formula & symmetry & system & method & remark & result \\
\hline
clean Cu(111) & - & isopropanol adsorbed, surface cell area 0.88 nm² & transition-state theory on optB88-vdW//r2SCAN+rVV10 & not checked against measurements & molecular desorption activation energy from the local Arrhenius slope at 250 °C 0.51 eV; common logarithm of k$_{des}$ in s⁻¹ for the molecularly adsorbed species leaving intact at 150 °C 10.1; common logarithm of k$_{des}$ in s⁻¹ for the molecularly adsorbed species leaving intact at 250 °C 11.3; common logarithm of k$_{des}$ in s⁻¹ for the molecularly adsorbed species leaving intact at 350 °C 12.1; common logarithm of k$_{des}$ in s⁻¹ for the molecularly adsorbed species leaving intact at 450 °C 12.6 \\
cubic InP & F$\bar{4}$3m & Ta in an interstitial position & r2SCAN+rVV10 & this charge state isn't settled & d$_{min}$(Ta–P), q = +5 2.41 Å; d$_{min}$(Ta–P), q = +4 2.40 Å; d$_{min}$(Ta–P), q = +2 2.38 Å; d$_{min}$(Ta–P), q = +1 2.36 Å \\
β-ZrF$_{4}$(100) with one additional formula unit of ZrF$_{4}$ & - & reaction Zr* + 4 F* + Hacac(g) → ZrF3(acac)(g) + HF(g) at the added Zr atom (originally bonded to 6 F), 1.54 nm² supercell & r2SCAN+rVV10 & this method missed its lab check on which materials etch & net reaction energy per atom removed 1.81 eV \\
bare AlN(0001) with a (2×2) Al adatom reconstruction & - & reaction SiH4(g) → SiH3* + H* (dissociative adsorption; SiH3 goes to the Al adatom and H to the Al rest atom) at an adatom and the nearest rest atom (bare Al and bare Al), cell area 1.00 nm² & HSE06-D3(BJ)//r2SCAN+rVV10 & r2SCAN+rVV10 missed its lab check on barriers; other bonds change too & activation barrier (from an intermediate) 0.43 eV; transition-state energy relative to the separated reactants -0.57 eV \\
Ge DB (Si3≡Ge•) near the relaxed-Si$_{0.75}$Ge$_{0.25}$(001)/SiO$_{2}$ interface & - & 0.5 Å into the Si0.75Ge0.25 from interface 2, total charge 0, reaction: Ge• + H2 → Ge-H + H & HSE06 + transition-state theory with a kT/h prefactor & one path at one site in one model; the released atom ends up bonded, not free; the reactants have a lower arrangement; this method missed its lab check & log10 of the ZPE-corrected forward rate constant in s⁻¹ at 125 °C 10.4; log10 of the ZPE-corrected forward rate constant in s⁻¹ at 400 °C 11.7 \\
Al$_{3}$Ni & Pnma & migration of a lattice Al atom into a neighboring V_Al site, jump from Al Wyckoff position 8d to an equivalent position, length 2.83 Å, displacement [0, -0.39, 0] in units of the cell vectors & RPBE & not checked against measurements & activation barrier for the jump 0.83 eV \\
a free-standing (011) film of 8 cation layers cut from antipolar orthorhombic (Pbca) Hf0.5Zr0.5O2 & - & indexed on a 10.0 × 5.2 × 5.1 Å cell, Hf and Zr in alternate planes, bare & one-shot HSE06 on r2SCAN+rVV10 orbitals and geometries & not checked against measurements; the k-mesh can miss a band edge & electron affinity (EA) from the bulk conduction band minimum, higher-vacuum-level face 2.01 eV; electron affinity E$_{vac}$ − E$_{C}$ (bulk E$_{C}$, lower of the two faces' vacuum levels) 1.95 eV \\
a free-standing (111) film of 3 cation layers cut from rhombohedral (R3) HfO2 & - & indexed on a 5.1 × 5.1 × 5.1 Å cell, bare, faces named by its polarization as cut & r2SCAN+rVV10 & not checked against measurements; the film left that phase as it relaxed, and what it became depends on the search & effective coordination number (ECoN) of cation layer 1 from the positive polar face 6.5; effective coordination number (ECoN) of cation layer 2 from the positive polar face 7.5; effective coordination number (ECoN) of cation layer 3 from the positive polar face 6.5 \\
interfacial In in the Cu(111)/Ta-TaN(0001) coincidence interface (Ta-terminated TaN, WC structure type) & - & A = 0.66 nm² per solute, coincidence lattice of 4:3 surface meshes, azimuthal rotation 30°, TaN strained by -0.6% and -0.6% & DFT-PBEsol & the same calculation in r2SCAN missed its lab check; an idealized interface, with no sites tried inside the TaN; the conductor would break within itself first & Rice-Wang embrittlement energy per solute atom, signed negative for embrittlers and positive for cohesion enhancers, solute ending up on the TaN fracture surface -0.79 eV \\
gaseous Ir(PH3)⁺ & - & triplet, cation of: (phosphine)iridium & ωB97X-D3(BJ) & - & net Hirshfeld charge on the Ir atom 0.50 e; sum of Hirshfeld atomic charges over the phosphine ligand 0.50 e; spin population (Hirshfeld) of the iridium atom 1.95; integrated Hirshfeld spin density on the phosphine ligand 0.05 \\
9R Li & - & - & RPBE + Boltzmann transport & - & electron-phonon resistivity at 373 K along [100] 12.5 μΩ·cm; phonon-limited electrical resistivity along c at 373 K 11.8 μΩ·cm; direction-averaged phonon-limited resistivity at 373 K 12.2 μΩ·cm \\
dissociative electron ionisation of an isolated NbCl$_{2}$ molecule into NbCl⁺, atomic chlorine and 2 outgoing electrons & - & - & ωB97M-V//ωB97X-D3(BJ) & not checked against measurements & thermochemical reaction threshold ΔE(0 K) 12.17 eV \\
gas-phase dissociative attachment (e + TaCl$_{4}$(NSi$_{2}$H$_{6}$) → NSi$_{2}$H$_{6}$⁻ + TaCl$_{4}$) & - & - & B2GP-PLYP-D3(BJ)//ωB97X-D3(BJ) & not checked against measurements & thermochemical reaction threshold ΔE(0 K) 1.29 eV \\
Si–O bond cleavage in SiF$_{3}$-OSi(OH)$_{3}$ (a cluster model of SiO$_{2}$) by OH⁻ in aqueous solution & - & 3 additional explicit H₂O, etchant at 1 mol L⁻¹, associative reaction path & LC-ωPBE-D3(BJ)/SMD//B3LYP-D4 & this method missed its lab check; the vibrations don't confirm a saddle & Gibbs free energy of the first transition state (Si-O bond formation and H transfer) relative to the separated reactants at 25 °C -13.8 kJ/mol \\
clean Ru(0001) & - & C atom (in C5H4; bonded to H and 2 C, and to Ru of the surface; C-C 1.41 to 1.47 Å, C-surface Ru 2.46 Å; one of 2 alike) of the adsorbed product of the step C5H5* → C5H4* + H* (earlier: Cp is adsorbed alone), θ = 0.99 nm⁻² & PBEsol ΔSCF on r2SCAN+rVV10 geometries & its lab check passed, but had no case like this; the product may have lower forms & C 1s core-level binding energy relative to E$_{F}$ (calibrated against one experimental peak) 284.18 eV \\
Pt5ZnAs & P4/mmm & r2SCAN structure & HSE06 + Boltzmann transport with a constant mean free path & not checked against measurements & orbital magnetoresistance with the field perpendicular to the current (three-axis average, field × mean free path = 100 T nm) 1.4 %; orbital magnetoresistance with the field perpendicular to the current (three-axis average, field × mean free path = 1000 T nm) 35 %; orbital Δρ$_{∥}$/ρ$_{0}$ averaged over three axes at Bℓ = 100 T·nm 0.51 %; orbital Δρ$_{∥}$/ρ$_{0}$ averaged over three axes at Bℓ = 1000 T·nm 13 % \\
methyl-terminated OSG (SiCOH) with Me/Si ≈ 0.67 (Si$_{27}$C$_{18}$O$_{45}$H$_{54}$ cell) & - & one CO molecule, deepest energy well in a single cell, centered 3.08 Å from the closest atom of the undisturbed matrix, with a closest contact of 2.95 Å between O and H & r2SCAN+rVV10 & not checked against measurements; the glass is a bond-switching model & solution energy (relative to the free gas, negative if bound) -0.20 eV; solution-energy zero-point correction ΔE$_{ZPE}$ 0.01 eV \\
added nitrogen atom in amorphous WN & - & single cell, lowest-energy site, W neighbors at 2.00, 2.05, 2.06 and 2.15 Å & DFT-r2SCAN & a learned potential made the glass & N net atomic charge (Bader partitioning) -1.36 e; estimated nitrogen partial volume v_N 4.6 Å³; largest shift in a host atom's position (one tungsten atom) 0.16 Å \\
H-elimination step cyclo[CH$_{2}$CH$_{2}$CH$_{2}$CHCH]* → cyclo[CH$_{2}$CH$_{2}$CHCHCH]* + H* on an W(110) slab & - & - & harmonic transition-state theory on optB88-vdW//rev-vdW-DF2 & the same calculation in rev-vdW-DF2 missed its lab check on barriers & log10 of the rate constant of the forward reaction in s⁻¹ at 200 °C 9.3; log10 of the rate constant of the forward reaction in s⁻¹ at 300 °C 10.0; log10 of the rate constant of the forward reaction in s⁻¹ at 400 °C 10.4; base-10 logarithm of the per-site reverse rate constant in s⁻¹ at 300 °C and unit coverages 6.9; log₁₀ of the surface reaction probability per collision from the gas phase at 300 °C 0.0 \\
Be and Si co-doped wurtzite AlN (8.33% and 8.33% of cation sites, respectively) & - & fully relaxed, single Al$_{40}$Be$_{4}$Si$_{4}$N$_{48}$ SQS & DFT-PBEsol & the same calculation in r2SCAN+rVV10 missed its lab check & thickness-extensional coupling factor squared, k_t² 6.8 % \\
β-Si$_{3}$N$_{4}$(0001) with surface group densities of 6.0 nm⁻² (OH) and 6.0 nm⁻² (NH) & - & reaction Ru(dmbd)(CO)3 → Ru(dmbd)(CO)2* + CO (Ru(dmbd)(CO)3 = tricarbonyl(2,3-dimethylbutadiene)ruthenium), surface cell area 1.50 nm² & HSE06-D3(BJ)//r2SCAN+rVV10 & not checked against measurements; the slab has a lower form & adsorbed-product state energy with respect to the isolated reactants 0.62 eV; reaction energy including product desorption, relative to the separated reactants 0.80 eV; energy cost of desorbing the volatile by-product 0.17 eV \\
single gas-phase pair of neutral Li and W atoms & - & lowest state found, referenced to the free atoms & scalar-relativistic r2SCAN & not checked against measurements; lacks spin-orbit coupling, which matters here & interaction energy at a separation of 0.7 Å 122.9 eV; interaction energy at a separation of 0.8 Å 75.82 eV; interaction energy at a separation of 0.9 Å 47.44 eV; interaction energy at a separation of 1 Å 29.98 eV; interaction energy at a separation of 1.1 Å 19.27 eV; interaction energy at a separation of 1.2 Å 12.75 eV \\
180° domain wall on the (21$\bar{3}$0) plane in wurtzite Ga$_{0.935}$Sc$_{0.065}$N & - & IDB* wall with one kink per 2.5 unit cells, moving by kink propagation, one random alloy configuration with 216 sites & HSE06 on r2SCAN+rVV10 geometries & not checked against measurements & domain wall formation energy per unit area 307 mJ/m² \\
aqueous [Ni(C$_{4}$H$_{4}$O$_{6}$)(H$_{2}$O)$_{5}$] complex & - & octahedral, triplet, ligand bound by 1 carboxyl O, protonated at alcohol O ×2; ligand, in any protonation state: L-tartrate & ωB97M-V/SMD//B3LYP-D4 with no outer waters & - & ε$_{HOMO}$ -9.770 eV; E$_{LUMO}$ (possibly a diffuse state) 0.582 eV; continuum solvation free energy ΔG$_{solv}$ -246.1 kJ/mol; dipole moment 21.87 D \\